DFT results

Crystal; System; Functional; Remark; Result
amorphous GaZnO_x (Ga/Zn = 1/5); "Zn atom (with a share of the trapped electrons; neighbours O at 1.94, 2.04 and 2.08 Å; nearest metal Zn at 2.40 Å; 4.01 Å from the defect) at interstitial H (charge -1; as a hydroxyl; nearest metals Zn at 2.3 Å, Zn at 2.3 Å, Ga at 2.4 Å, Zn at 2.4 Å and Zn at 2.6 Å)"; r2SCAN ΔSCF; "not checked against measurements; a learned potential made the glass; it may ionize in a larger cell; metals trap two of the electrons, and in HSE06 such forms are almost never as stable as charge +1; without the cell's charged background, about 0.2 eV higher per unit of positive charge"; core-level Zn 2p binding-energy shift (relative to its element's mean in the defect-free film) -0.61 eV
amorphous In-Ga-Zn oxide (In:Ga:Zn = 2:1:3); nearest metal to an H on metal at interstitial H (charge -1); r2SCAN ΔSCF; "not checked against measurements; a learned potential made the glass; without the cell's charged background, about 0.2 eV higher per unit of positive charge; some sites aren't minima in HSE06; some sites include a lasting rearrangement of the glass; most sites probably have a lower form"; "core-level Zn 2p binding-energy shift (relative to its element's mean in the defect-free film, mean over 17 sites where that is Zn) 0.11 eV; core-level Zn 2p binding-energy shift (relative to its element's mean in the defect-free film, lowest of 17 sites where that is Zn) -0.52 eV; core-level Zn 2p binding-energy shift (relative to its element's mean in the defect-free film, highest of 17 sites where that is Zn) 0.65 eV"
amorphous In-Zn oxide (In:Zn = 1:2); "Zn atom (neighbours O at 1.92, 2.01, 2.14 and 2.25 Å; H at 1.69 Å; nearest metal Zn at 2.80 Å; 1.69 Å from the defect) at an O vacancy holding one H (charge +1; as H on metal; the missing O was bonded to 1 In and 3 Zn; nearest metals Zn at 1.7 Å, Zn at 2.0 Å, Zn at 2.3 Å, In at 2.8 Å and In at 3.1 Å)"; HSE06 ΔSCF on r2SCAN geometries; "not checked against measurements; a learned potential made the glass; includes a lasting rearrangement of the glass; without the cell's charged background, about 0.2 eV higher per unit of positive charge"; core-level Zn 2p binding-energy shift (relative to its element's mean in the defect-free film) 0.11 eV
amorphous InZnO_x (In/Zn = 1/5); "Zn atom (with a share of the trapped electrons; neighbours O at 1.93 and 1.96 Å; nearest metal Zn at 2.51 Å; 1.59 Å from the defect) at an O vacancy with one H 2.7 Å away (charge -1; as H on metal; the missing O was bonded to 4 Zn; the metals nearest to the vacant site are Zn at 1.6 Å, Zn at 1.7 Å, Zn at 1.7 Å, Zn at 2.8 Å and Zn at 3.1 Å)"; HSE06 ΔSCF on r2SCAN geometries; "not checked against measurements; a learned potential made the glass; metals trap two of the electrons, and in HSE06 such forms are almost never as stable as charge +1; without the cell's charged background, about 0.2 eV higher per unit of positive charge"; core-level Zn 2p binding-energy shift (relative to its element's mean in the defect-free film) 0.48 eV